Computed values

Calculations on C11H7Co2N3O7 (space group P-1, No. 2) with r2SCAN+rVV10 shifted to the HSE06 gap yield a refractive index at long wavelengths of 1.76, an electronic permittivity of 3.09, a refractive index at 589 nm of 1.79, a birefringence at long wavelengths of 0.244, a birefringence at 589 nm of 0.263 and a Abbe number of 32.